DFT results

Zr2Ra3S7 [I4/mmm] by r2SCAN+rVV10 shifted to the HSE06 gap → refractive index at 589 nm (across c) 3.10, refractive index at 589 nm (along c) 2.97
CoSbAs [Pmn21] by r²SCAN → mean Bader basin volume (Co) 12.1 Å³, mean Bader basin volume (Sb) 21.8 Å³, mean Bader basin volume (As) 19.2 Å³
Na2LiIrO4 [P2/m] by r²SCAN → distance to the next valence band of its spin 0.14 eV
PdNi3Ag3O8 [C2/m] by r2SCAN+U → net moment 0.06 μB/atom
Ti4W2Ge3C3 [C2/c] by r²SCAN → nearest neighbours (W–C) 2.07 Å, nearest neighbours (Ti–C) 2.11 Å, nearest neighbours (W–Ge) 2.69 Å
Ga12PdLu4 [Im-3m] by r²SCAN → energy of formation -0.58 eV/atom
NiCa2F6 [P42/mnm] by r2SCAN+U → electron mass (in the ab plane) 32 m_e
Ni3Mg9La [C2/m] by r²SCAN → reflectance (450 nm) 62 %, reflectance (550 nm) 66 %, reflectance (633 nm) 62 %, reflectance (650 nm) 62 %